Calculated properties

## hydroxylated m-HfO₂(001) at a bridging OH coverage of 7.6 nm⁻², surface Hf atom (bonded to 6 O, and to N of the adsorbate; 0.9 Å below the adsorbate-free surface's top heavy atom) beside the adsorbed product of the step O-H* + O-Hf(NMe2)3* → (O)2Hf(NMe2)2* + HNMe2 (earlier: Hf(NMe2)4 binds at O-H and loses NMe2 as HNMe2), coverage 0.95 per nm²
PBEsol ΔSCF on r²SCAN+rVV10 geometries results
remark: its lab check passed, but had no case like this; its calibration, in a metal, may not carry over; the product may have lower forms; less sure for a transition metal in a compound
Hf 4f7/2 binding energy (referenced to the vacuum level of the adsorbate-free surface, calibrated to one measured line): 20.95 eV